First-principles data

With r2SCAN+rVV10, we obtain for the band of the Si-O stretch of O bonded to Hf and Si (mixed with the Hf-O stretch of O bonded to Hf and Si; one mode per cell) at the reacting site after the step O-Hf(OMe)3* + H2S → O-Hf(OMe)2(SH)* + MeOH (earlier: Hf(OMe)4 monomer binds at O-H and loses OMe as MeOH) on (101)-oriented alpha-cristobalite SiO2 with 4.9 Q3 Si-OH surface sites per nm² (1.6 nm² per periodic cell) (remark: such values missed their lab check in r2SCAN+rVV10; the product may have lower forms) a harmonic vibrational frequency of 1050 1/cm and a harmonic frequency with H replaced by D of 1050 1/cm.